DFT results

compound & case & functional & quadrupole coupling eQVzz/h of ¹¹⁵In [MHz] & field-gradient asymmetry η & net spin on the atom (in its Voronoi cell) [electrons] \\
\hline
c-indium(III) oxide & Mo_In defect, charge +2, spin 1/2, on the In site with 6 O at a mean 2.19 Å, about C2 symmetry, nucleus: In with 6 O at 2.16 to 2.31 Å, 3.82 Å from the atom with the most spin, mean of 2 alike & HSE06 & 173 & 0.44 & 0.001 \\